First-principles data

Task: estimate the r2SCAN result for SrHo2Te3 (#164).
Answer: rigidity modulus 23 GPa and Young's modulus of elasticity 59 GPa

Task: estimate the PBEsol result for La6CuCd2 (P-62m).
Answer: rigidity modulus 17 GPa and Young's modulus of elasticity 45 GPa